First-principles data

- ZnAsF5 (C2/c), interstitial Zn: r²SCAN with HSE06 band edges (remark: further charges may be stable; From another starting structure this defect rearranged the whole cell, so a lower form exists, its energies are upper limits, and its levels may be wrong) classical barrier to nonradiative capture (hole capture at charge 0) 0.23 eV
- Ba2HfTiO6 (P4mm), Fe on Hf's site: r²SCAN with HSE06 band edges classical barrier to nonradiative capture (electron capture at charge 0) 0.30 eV, emission peak if radiative (electron capture at charge 0) 1.28 eV
- ordered Ga0.5Al0.5F3 (R-3, No. 148), substitutional Pm on the Ga site (Pm_Ga): r²SCAN with HSE06 band edges (remark: further charges may be stable) classical barrier to nonradiative capture (electron capture at charge +1) 1.59 eV
- Cs3LiO16Ti7 (P1, No. 1), substitutional vanadium on the Li site: r²SCAN with HSE06 band edges (remark: further charges may be stable) classical barrier to nonradiative capture (electron capture at charge +4) 0.53 eV
- ZnInGaO4 (R3m), Nb on Zn's site: r²SCAN with HSE06 band edges (remark: further charges may be stable) classical barrier to nonradiative capture (hole capture at charge +2) 0.67 eV, emission peak if radiative (hole capture at charge +2) 1.61 eV
- MgN2Zn2 (P-3m1, No. 164), substitutional Fe on the Mg site (Fe_Mg): r²SCAN with HSE06 band edges (remark: further charges may be stable) classical barrier to nonradiative capture (hole capture at charge 0) 0.29 eV
- O3SrTi (R-3c, No. 167), Ti-on-Sr antisite defect (Ti_Sr): r²SCAN with HSE06 band edges (remark: further charges may be stable; By its imaginary polar vibration the perfect crystal would distort at 0 K, and these numbers are for the undistorted form) classical barrier to nonradiative capture (hole capture at charge +1) 1.10 eV
- KLi4NbO5 (P-1), O vacancy, site 2i at 0.42 0.71 0.87: r²SCAN with HSE06 band edges classical barrier to nonradiative capture (hole capture at charge +1) 0.76 eV
- Ca5Ga6O14 (Cmc2_1, No. 36), substitutional Mn on the Ga site (Mn_Ga), site 8b at 0.14 0.15 0.74: r²SCAN with HSE06 band edges classical barrier to nonradiative capture (electron capture at charge +1) 0.18 eV
- CdGeN2 (I-42d), interstitial N: r²SCAN with HSE06 band edges (remark: further charges may be stable) classical barrier to nonradiative capture (hole capture at charge +1) 0.12 eV
- MgNb2O6 (Pbcn), O vacancy, site 8d at 0.08 0.12 0.59: r²SCAN with HSE06 band edges (remark: further charges may be stable) classical barrier to nonradiative capture (hole capture at charge +1) 1.91 eV